| Compound | Case | Theory | Remark | Energy of mixing from HfSn3S8 and HfSn3Te8 as such sheets [meV/atom] |
|---|---|---|---|---|
| Hf1 S6 Sn3 Te2 | 2D sheet | PET-MAD-S 1.6 (machine-learned potential) | - | 6.213 |
| Hf1 S2 Sn3 Te6 | 2D sheet | optB88-vdW | doubtful: it includes the strain energy of another functional's geometry | -7.111 |